Pd13Zn3 (I4/mmm, no. 139) | DFT-r2SCAN | total magnetic moment per atom: 0.00 μB/atom
Li3Mn3Ti2O10 (P-1) | r2SCAN+U | total magnetic moment per atom: 0.00 μB/atom